DFT (r2SCAN) predicts that the neutral hydrogen interstitial in Y$_2$Fe$_3$Al (space group P6$_3$/mmc) (36-site supercell) has an electronic density of states near the Fermi level (within about 0.4 eV) of 1.015 states/eV per atom, a spin polarization around the Fermi energy of -45.10 %, a total spin magnetic moment of the cell of 34.11 μ_B and a maximum spin magnetic moment on a single atom of 2.607 μ_B.